Computed values

| crystal | symmetry | functional | remark | energy of mixing from ZrNi2 and ZrIr2 in the Fd-3m structure [meV/atom] |
|---|---|---|---|---|
| rhombohedral Zr2NiIr3 | R-3m | mBEEF | doubtful: the cell and its end members may not have kept one structure | -67.81 |
| orthorhombic ZrNiIr | Imma | DFT-LDA | doubtful: it includes the strain energy of another functional's geometry | -91.19 |